Calculated properties

Crystal; Symmetry; Functional; Calculated smallest direct band-gap energy E_g,dir [eV]
ordered Zr0.25Ti0.75O2; P2/c; HSE06; 4.69